Calculated properties

| compound | symmetry | system | method | ħω_min of the three H normal modes (frozen host) [meV] | energy quantum of the second-highest of the three localised hydrogen vibrations with the host held fixed [meV] | highest vibrational mode energy ħω of H (host atoms fixed) [meV] |
|---|---|---|---|---|---|---|
| cubic CoSi | P2_13, cubic | interstitial H (H_{i}), most stable position, H coordination: 3 Co + 3 Si | r²SCAN | 134 | 146 | 146 |